- Li₂HPO₄ (P2₁): r2SCAN meta-GGA formation enthalpy -2.2 eV atom⁻¹
- Ba₂Cu₂Hg (R-3m): r2SCAN meta-GGA formation enthalpy -0.2 eV atom⁻¹
- Hg₂CdBr₆ (C222): r2SCAN+rVV10 formation enthalpy -0.6 eV atom⁻¹
- ordered BaBr₀.₅Cl₁.₅ (Pn-3m): r2SCAN+rVV10 formation enthalpy -2.9 eV atom⁻¹
- KAg (Fm-3m): HSE06 hybrid DFT formation enthalpy 0.2 eV atom⁻¹
- LaRu₂Ga₂ (P4/mmm): r2SCAN meta-GGA formation enthalpy -0.4 eV atom⁻¹
- CaAuZn (Pnma): r2SCAN meta-GGA formation enthalpy -0.7 eV atom⁻¹
- Cs₂AgVS₄ (Fddd): r2SCAN+rVV10 formation enthalpy -1.2 eV atom⁻¹
- RaBaPd (P2₁3): r2SCAN+rVV10 formation enthalpy -0.4 eV atom⁻¹
- LiAcSb₂S (P4/nmm): r2SCAN+rVV10 formation enthalpy -1.3 eV atom⁻¹
- Sc₇Ru₆Cl₂ (I4/mmm): r2SCAN+rVV10 formation enthalpy -0.9 eV atom⁻¹
- Pd₃AgH (Pm-3m): r2SCAN meta-GGA formation enthalpy -0.1 eV atom⁻¹
- ordered Ba₀.₅Sr₀.₅CaSn (P4mm): r2SCAN+rVV10 formation enthalpy -0.8 eV atom⁻¹
- KMgH3 (Pm-3m): r2SCAN meta-GGA formation enthalpy -0.4 eV atom⁻¹
- Li₃SmSb₂ (P-3m1): r2SCAN meta-GGA formation enthalpy -1.0 eV atom⁻¹
- Tl₄WO₅ (P-1): HSE06 hybrid DFT formation enthalpy -1.2 eV atom⁻¹